Within r2SCAN, a neutral vacant Mo site (Va_Mo) in Ti2WMoTe8 (P-6m2, #187) (48-atom supercell, referenced to the pure elements) (remark: doubtful: it includes the strain energy of another functional's geometry) is found to have a defect formation enthalpy ΔHf of 3.29 eV.
Neutral antisite Cu on the S sublattice (Cu_S) (next to 2 Cu, 1 Ga and 1 Mn) in CuMnGaS3 (P1, #1) (36-atom supercell, referenced to the pure elements) was studied in SOGGA (remark: doubtful: it includes the strain energy of another functional's geometry), where its defect formation enthalpy ΔHf equals 3.61 eV.
A neutral vacant Sn site (Va_Sn) (site 6 of 6) in CdSn6ZnO8 (Pm, #6) (32-atom supercell, referenced to the pure elements) was studied in SevenNet-0 (machine-learned potential) (remark: doubtful: it includes the strain energy of another functional's geometry), where its defect formation enthalpy ΔHf equals 1.91 eV.
A neutral Co vacancy (15-fold site) in Co5Si3 (P63/mcm) (32-atom cell, Co-rich) was studied in OFR2 (remark: doubtful: it includes the strain energy of another functional's geometry), where its defect formation enthalpy ΔHf equals 0.41 eV.
Within MACE-MPA-0 (machine-learned potential), the neutral Li interstitial (Li_i) in Cu2Ti3O8 (C2/m, #12) (26-atom supercell, referenced to the pure elements) (remark: not the ground state) is found to have a defect formation enthalpy ΔHf of -3.03 eV.
Within PET-OMat-S (machine-learned potential), a neutral vacant Au site (Va_Au) in Ba2AuSb (P4/mmm, #123) (32-atom supercell, referenced to the pure elements) is found to have a defect formation enthalpy ΔHf of 0.83 eV.
A neutral vacant Au site (Va_Au) (6-fold site) in Au5AgGa2 (I4/mcm, #140) (32-atom supercell, referenced to the pure elements) was studied in r²SCAN+SOC (remark: doubtful: it includes the strain energy of another functional's geometry), where its defect formation enthalpy ΔHf equals 0.09 eV.
Within LDA, a neutral vacant Hg site (Va_Hg) in Cd2HgSeTe2 (C2, #5) (24-atom supercell, referenced to the pure elements) (remark: doubtful: it includes the strain energy of another functional's geometry) is found to have a defect formation enthalpy ΔHf of 1.79 eV.
Within r²SCAN+D3(BJ)+SOC, a neutral Ge vacancy in YIr6Ge3Si (P-6m2) (33-atom cell, from the pure elements) (remark: doubtful: it includes the strain energy of another functional's geometry) is found to have a defect formation enthalpy ΔHf of 3.40 eV.
A neutral Li-on-La antisite in LiLaC2O6 (C2/c) (40-atom cell, from the pure elements) was studied in r2SCAN, where its defect formation enthalpy ΔHf equals 9.94 eV.
Within PBEsol, a neutral O interstitial (O_i) in Ba4ScNb3O12 (Im-3m, #229) (40-atom supercell, referenced to the pure elements) is found to have a defect formation enthalpy ΔHf of -1.16 eV.
Within r2SCAN, a neutral Cl-on-N antisite in Ca2NCl (P63/mmc) (32-atom cell, from the pure elements) (remark: doubtful) is found to have a defect formation enthalpy ΔHf of 1.41 eV.
Within r²SCAN+D3(BJ)-ATM, a neutral Zr vacancy (8-fold site) in Zr5Ge3O (P63/mcm) (36-atom cell, from the pure elements) is found to have a defect formation enthalpy ΔHf of 2.64 eV.
Neutral antisite Te on the Cd sublattice (Te_Cd) (site 3 of 3) in Cd5ZnSe5Te (P3, #143) (36-atom supercell, referenced to the pure elements) was studied in LDA (remark: doubtful: it includes the strain energy of another functional's geometry), where its defect formation enthalpy ΔHf equals 2.32 eV.
Within r2SCAN, a neutral Te-on-S antisite in CaScCuS2Te (Cmcm) (36-atom cell, from the pure elements) is found to have a defect formation enthalpy ΔHf of 1.25 eV.
Within MACE-MPA-0 (machine-learned potential), neutral antisite Mn on the Pt sublattice (Mn_Pt) in MnCoPtZn (F-43m, #216) (32-atom supercell, referenced to the pure elements) is found to have a defect formation enthalpy ΔHf of 1.45 eV.
Neutral antisite Cu on the Sc sublattice (Cu_Sc) (9-fold site) in Sc2Cu2Si3 (P21/m, #11) (28-atom supercell, referenced to the pure elements) was studied in PBEsol, where its defect formation enthalpy ΔHf equals 3.43 eV.
Within r2SCAN, a neutral vacant Mg site (Va_Mg) in CaMg2Pt9 (R-3m, #166) (36-atom supercell, referenced to the pure elements) is found to have a defect formation enthalpy ΔHf of 2.43 eV.
Within LDA, a neutral vacant P site (Va_P) in PdSi3P4 (I-42m, #121) (32-atom supercell, referenced to the pure elements) (remark: doubtful: it includes the strain energy of another functional's geometry) is found to have a defect formation enthalpy ΔHf of 1.61 eV.
Within PBEsol, a neutral H interstitial in VW2B2 (P4/mbm) (30-atom cell, from the pure elements) is found to have a defect formation enthalpy ΔHf of 0.70 eV.
A neutral Au vacancy (site 3 of 3) in AuSn3 (C2) (32-atom cell, Sn-rich) was studied in GAM (remark: doubtful: it includes the strain energy of another functional's geometry), where its defect formation enthalpy ΔHf equals 0.22 eV.
A neutral vacant Hg site (Va_Hg) in BeHgS2 (R3m, #160) (28-atom supercell, referenced to the pure elements) was studied in r2SCAN, where its defect formation enthalpy ΔHf equals 1.63 eV.
A neutral Ta interstitial (Ta_i) in Hf2Ta2Se7Te (Pm, #6) (24-atom supercell, referenced to the pure elements) was studied in r²SCAN-L (remark: doubtful: it includes the strain energy of another functional's geometry), where its defect formation enthalpy ΔHf equals 0.43 eV.
A neutral Sc vacancy (14-fold site) in Sc3Pt4In (R-3m) (32-atom cell, from the pure elements) was studied in PET-MAD-S 1.6 (machine-learned potential), where its defect formation enthalpy ΔHf equals 3.23 eV.
A neutral vacant Ca site (Va_Ca) (next to 6 Cu and 6 P) in Ca3Cu2Zn2P4 (P-3m1, #164) (33-atom supercell, referenced to the pure elements) was studied in r2SCAN, where its defect formation enthalpy ΔHf equals 3.82 eV.
Within rVV10, a neutral Se vacancy (site 2 of 3) in Pt5S2Se3Te5 (P3m1) (60-atom cell, from the pure elements) is found to have a defect formation enthalpy ΔHf of 1.61 eV.
Within SOGGA11, neutral antisite Mo on the Te sublattice (Mo_Te) in ordered MoSe1.5Te0.5 (R3m, #160) (24-atom supercell, referenced to the pure elements) (remark: doubtful: it includes the strain energy of another functional's geometry) is found to have a defect formation enthalpy ΔHf of 3.64 eV.
Neutral antisite Ga on the Sb sublattice (Ga_Sb) (site 3 of 3) in Ga6AlAs4Sb3 (P1, #1) (28-atom supercell, referenced to the pure elements) was studied in r²SCAN+rVV10 (remark: doubtful), where its defect formation enthalpy ΔHf equals 1.38 eV.
Within r2SCAN, neutral antisite Ca on the Pt sublattice (Ca_Pt) (4-fold site) in Ca2Pt3CuAl4 (P-4m2, #115) (30-atom supercell, referenced to the pure elements) is found to have a defect formation enthalpy ΔHf of 3.86 eV.
Within r2SCAN, a neutral vacant Ba site (Va_Ba) in BaVO2H (P4/mmm, #123) (30-atom supercell, referenced to the pure elements) is found to have a defect formation enthalpy ΔHf of 4.91 eV.
The neutral B interstitial (B_i) in Pd2Au (I4/mmm, #139) (palladium-rich, 27 atoms/cell) was studied in HSE06 (remark: doubtful: it includes the strain energy of another functional's geometry), where its defect formation enthalpy ΔHf equals -1.37 eV.
Within r2SCAN, neutral antisite In on the Al sublattice (In_Al) in InGa2Al2N5 (Imm2, #44) (30-atom supercell, referenced to the pure elements) is found to have a defect formation enthalpy ΔHf of 3.55 eV.